r2SCAN, with independent particles gives TiW3 (Fm-3m) a film extinction coefficient at 365 nm of 2.76 and a thin-film refractive index (n) at λ = 365 nm of 3.21. r2SCAN, with independent particles gives W₂CuAl₄Si (#115) a film extinction coefficient at 365 nm of 2.58 and a thin-film refractive index (n) at λ = 365 nm of 4.07. r2SCAN with the gap of HSE06, with independent particles predicts that Ag₃SnGe₄P₆ (#42) has a film extinction coefficient at 365 nm of 2.51 and a thin-film refractive index (n) at λ = 365 nm of 4.05. r2SCAN, with independent particles predicts that Pb₃Th₅O₄ (#123) has a film extinction coefficient at 365 nm of 2.17 and a thin-film refractive index (n) at λ = 365 nm of 2.53. r2SCAN with the gap of HSE06, with independent particles predicts that Sc₅Zr₄TiCo₅Ni₅As₁₀ (#160) has a film extinction coefficient at 365 nm of 2.44 and a thin-film refractive index (n) at λ = 365 nm of 4.02. r2SCAN, with independent particles predicts that Y₃Zn₂Al₂Si₄ (#194) has a film extinction coefficient at 365 nm of 2.65 and a thin-film refractive index (n) at λ = 365 nm of 2.97. r2SCAN with the gap of HSE06, with independent particles predicts that Ca3Mg2Al4Si4P2 (C2/m) has a film extinction coefficient at 365 nm of 2.48 and a thin-film refractive index (n) at λ = 365 nm of 4.01. r2SCAN+U with the gap of HSE06, with independent particles predicts that CuPd₃O₄ (#58) has a film extinction coefficient at 365 nm of 1.27 and a thin-film refractive index (n) at λ = 365 nm of 3.28. r2SCAN with the gap of HSE06, with independent particles gives Ag₆PbSnGe₆Si₂P₁₂ (#8) a film extinction coefficient at 365 nm of 2.47 and a thin-film refractive index (n) at λ = 365 nm of 3.96. r2SCAN with the gap of HSE06, with independent particles predicts that Hf2Ni2GaAs (I-42d) has a film extinction coefficient at 365 nm of 2.37 and a thin-film refractive index (n) at λ = 365 nm of 3.93. r2SCAN, with independent particles gives Pt₅AgP (#123) a film extinction coefficient at 365 nm of 2.80 and a thin-film refractive index (n) at λ = 365 nm of 2.06. r2SCAN, with independent particles gives Ru₃Pt₃Ga₁₀ (#118) a film extinction coefficient at 365 nm of 2.57 and a thin-film refractive index (n) at λ = 365 nm of 3.53.